Compound; Space group; System; Method; Remark; Result
CdAlBiTe; R3m; -; HSE06+D3; -; ΔH_f -0.2 eV per atom
Sc3Al5O12; Ia-3d; element: Sc; a learned potential, harmonic, on a structure that the potential relaxed and DFT didn't; -; "frequency of the softest zone-centre optic mode with a machine-learning interatomic potential (negative when imaginary) 142 cm^-1; maximum phonon frequency at Γ from a machine-learned interatomic potential (no NAC) 941 cm^-1; lowest phonon frequency at cell-doubling wavevectors from a machine-learning potential (negative if imaginary) 138 cm^-1; most negative phonon frequency (MLIP, 0 if no imaginary modes) 0 cm^-1; upper limit of the phonon spectrum predicted by an ML potential 941 cm^-1; first moment of the normalised phonon DOS from a machine-learned potential 461 cm^-1"
tetragonal MgHgSe₂; I4̄2d, No. 122; -; r2SCAN+rVV10; -; "hydrogenic donor binding energy 12.9 meV; donor Bohr radius 44.3 Å; static dielectric constant for point-charge screening 12.7"
rhombohedral CrTi₃V₈O₂₈; R3̄, No. 148; -; r2SCAN; -; "largest atomic magnetic moment 1.59 μB; saturation magnetization 0.00 T; energy gain of the FM state over the most stable alternative spin configuration -1 meV per magnetic atom"
cubic Nb₃Sb; Pm3̄n, No. 223; (110) surface plane; r2SCAN; -; surface energy 2.1 J/m2
monoclinic Ni₂InGe; P2₁/m, No. 11; (012) surface plane, non-spin-polarized; r2SCAN; -; surface energy 1.0 J/m2
orthorhombic NbNi₂Ir; Cmcm, No. 63; (041) surface plane, non-spin-polarized; r2SCAN; -; vacuum work function 4.8 eV
orthorhombic TiAg₂₀Au₁₅; Pmm2, No. 25; -; PBEsol; -; "shear elastic modulus 33 GPa; E-modulus 93 GPa"
Mg2HgTe3; Imm2; (010) surface; HSE06, as a correction to r2SCAN+rVV10; -; "ionisation potential at the HSE06 level 5.95 eV; E_vac − E_C (HSE06) 3.91 eV"
hexagonal Ba₃Rh(CN)₃; P6₃/m, No. 176; (112̄0) surface plane; r2SCAN; -; surface energy 0.5 J/m2
Zr4AlSi; I422; (110) surface; RPBE; on the second side of (110), with the saddle 2.04 eV below the gas; E_a(N₂(g) dissociative adsorption, RPBE) 0.00 eV
monoclinic Hg₂TeS; Cm, No. 8; (113̄) surface plane; r2SCAN+rVV10; -; surface energy 0.3 J/m2